Calculated properties

Sn5Ge10Si in P3m1, neutral Sn vacancy (site 4 of 5), 48-atom cell, from the pure elements / SG4 (remark: doubtful: it includes the strain energy of another functional's geometry) / E_f: 1.7 eV
monoclinic titanium trisulfide (TiS3) in P21/m, monoclinic / r²SCAN / computed widest band gap in the vicinity of the Fermi level: 0.497 eV / computed highest occupied to lowest unoccupied eigenvalue gap: 0.497 eV; vs experiment: band gap 1.3 eV
Sr2FeMoO6 in I4/m, (100) surface, 11.0 Å film / DFT-LDA (remark: doubtful: it includes the strain energy of another functional's geometry) / surface energy per unit area: 1.4 J/m²
Au4InGa2 in R-3m, (10-11) surface, 10.9 Å film / HISS (remark: doubtful: it includes the strain energy of another functional's geometry) / surface energy per unit area: 0.5 J/m²
hexagonal Ta2Fe3Ga intermetallic in P63/mmc, hexagonal, (10-10) surface, 12.5 Å thick layer / r2SCAN+rVV10 / magnetic moment: 1.0 Bohr magnetons per atom
orthorhombic hafnium zirconium nitride Hf2ZrN in Pnna, orthorhombic, neutral zirconium self-interstitial, 32-atom host supercell / r2SCAN+SOC / DOS near E_F (about ±0.4 eV): 0.558 states/eV per atom
MgHf4N5, (001) film, about 9 Å thick ({100} on the underlying cubic axes) / TASK / DOS near E_F (about ±0.2 eV): 0.130 states/eV per atom
rhombohedral hafnium oxide Hf6O in R-3, rhombohedral, vanadium dopant on a hafnium site, 1/24 substitution / r2SCAN+SOC / DOS near E_F (about ±0.4 eV): 0.601 states/eV per atom